First-principles data

Crystal & Space group & System & Method & Remark & Result \\
\hline
Re$_{4}$Al$_{11}$ & P-1 & neutral point defect C$_\text{i}$, supercell of 30 atoms & r2SCAN & - & density of states N(E) averaged over approximately E$_{F}$ ± 0.4 eV 0.263 states/eV per atom \\
Ca$_{2}$Ni$_{3}$AlSi$_{4}$ & P-4m2 & - & HSE06 & - & density of states N(E) averaged over approximately E$_{F}$ ± 0.4 eV 0.303 states/eV per atom \\
La6RhP2S3 & C2/m & neutral La vacancy (next to 2 P, 1 Rh and 3 S), 36-atom cell & HSE06 & - & density of states N(E) averaged over approximately E$_{F}$ ± 0.4 eV 0.361 states/eV per atom \\
Cu3Au-type NbIr$_{3}$ & - & point defect Zn$_\text{Ir}$, substituted fraction x = 1/24 & r2SCAN & - & density of states N(E) averaged over approximately E$_{F}$ ± 0.4 eV 0.395 states/eV per atom \\
Fe$_{4}$PdNi$_{5}$ & Pmmm & - & r2SCAN & - & density of states N(E) averaged over approximately E$_{F}$ ± 0.4 eV 0.662 states/eV per atom; spin polarization near the Fermi level -57.71 %; largest on-site spin moment 3.102 μB \\
tetragonal SrCuO$_{2}$ & - & point defect H$_\text{O}$, substituted fraction x = 1/16 & r2SCAN & - & density of states N(E) averaged over approximately E$_{F}$ ± 0.4 eV 0.173 states/eV per atom \\
Be$_{12}$Au & I4/mmm & neutral point defect H$_\text{i}$, supercell of 52 atoms & PBEsol & - & density of states N(E) averaged over approximately E$_{F}$ ± 0.4 eV 0.224 states/eV per atom \\
CoNi$_{3}$Al$_{4}$ & Pmmm & point defect Sn$_\text{Al}$ (next to 4 Co and 4 Ni), substituted fraction x = 1/16 & HSE06 & - & density of states N(E) averaged over approximately E$_{F}$ ± 0.4 eV 0.264 states/eV per atom; spin polarization near the Fermi level -15.13 %; total magnetic moment per cell 6.814 μB; largest on-site spin moment 1.455 μB \\
Zr$_{2}$Ru$_{12}$Si$_{7}$ & P-6 & point defect Hf$_\text{Zr}$ (18-fold site), substituted fraction x = 1/4 & PBEsol & - & density of states N(E) averaged over approximately E$_{F}$ ± 0.4 eV 0.799 states/eV per atom \\
La$_{2}$BiS & R-3m & point defect Se$_\text{S}$, 14.3% Se-doped & r2SCAN & - & density of states N(E) averaged over approximately E$_{F}$ ± 0.4 eV 0.450 states/eV per atom \\
TaMo$_{3}$Se$_{4}$Te$_{4}$ & P1 & neutral point defect Te$_\text{i}$, supercell of 24 atoms & HSE06 & doubtful: the cells may differ in a second way, such as a distortion that only some of them made, so their differences needn't come from the stated change & density of states N(E) averaged over approximately E$_{F}$ ± 0.4 eV 0.171 states/eV per atom \\
NbWMo$_{2}$Si$_{8}$ & I4/mmm & - & optB88-vdW & - & density of states N(E) averaged over approximately E$_{F}$ ± 0.4 eV 0.237 states/eV per atom \\